| compound | symmetry | case | functional | result |
|---|---|---|---|---|
| Al₇Tl | R-3m | - | DFT (LDA) | total density of states (TDOS) at EF 0.432 states/eV per atom |
| AsPRb₂V | Immm | pressure: 3 GPa | DFT (PBEsol) | total density of states (TDOS) at EF 0.396 states/eV per atom; spin polarization near the Fermi level 31.36 %; maximum local spin moment 1.727 Bohr magnetons |
| fluorite-type germanium dioxide | - | - | DFT (PBE) | total density of states (TDOS) at EF 0.079 states/eV per atom; relative energy E_rel (reference: P3221 structure) 516.0 meV per atom |
| delta-tungsten carbide | - | - | DFT (PBEsol) | total density of states (TDOS) at EF 0.147 states/eV per atom |
| PbSiGe2 | P3m1 | +0.75% biaxial strain in the (0001) plane | DFT (LDA) | total density of states (TDOS) at EF 0.248 states/eV per atom |
| Ca₂NbSe₆Ti | P-3m1 | - | PW91 | total density of states (TDOS) at EF 0.177 states/eV per atom |
| COPbV | P3m1 | strained +1.5% in shear between [1-100] and [0001] | DFT (PBE) | total density of states (TDOS) at EF 0.220 states/eV per atom; mean Fermi velocity ⟨vF⟩ 4.863 10⁵ m/s; strain energy per atom 0.070 meV per atom; τ_shear 0.125 GPa |
| HfVSi2 | Cmmm | - | DFT (PBEsol) | total density of states (TDOS) at EF 0.529 states/eV per atom; mean Fermi velocity ⟨vF⟩ 3.815 10⁵ m/s |
| N₂NiSi | P3m1 | strained +3% in shear between [11-20] and [0001] | DFT (PBEsol) | total density of states (TDOS) at EF 0.605 states/eV per atom; mean Fermi velocity ⟨vF⟩ 2.541 10⁵ m/s; strain energy per atom 1.697 meV per atom; τ_shear 1.841 GPa |
| AlB2-type MgB2 | P6/mmm | +1.5% uniaxial strain along [1-100] | DFT (PBE) | total density of states (TDOS) at EF 0.235 states/eV per atom; mean Fermi velocity ⟨vF⟩ 8.426 10⁵ m/s; strain energy per atom 2.569 meV per atom; uniaxial stress (+ tensile, − compressive) 5.915 GPa |
| Ge₂PdPt | Pmc2₁ | - | DFT (PBE) | total density of states (TDOS) at EF 0.288 states/eV per atom |
| vanadium dioxide | Fm-3m | - | DFT (PBEsol) | total density of states (TDOS) at EF 0.626 states/eV per atom; mean Fermi velocity ⟨vF⟩ 1.375 10⁵ m/s; spin polarization near the Fermi level 100 %; maximum local spin moment 1.289 Bohr magnetons |